DFT results

* bare anatase TiO2(101), F atom (bonded to 2 Ti of the surface) of reacted F2 (split into 2 × F (on Ti)), coverage 0.86 per nm²: r2SCAN+rVV10 (remark: other products may be lower) minimum F–Ti bond distance to the substrate 1.97 angstrom, maximum F–Ti bond distance to the substrate 2.01 angstrom, vertical position with respect to the top non-H surface atom prior to adsorption 0.1 angstrom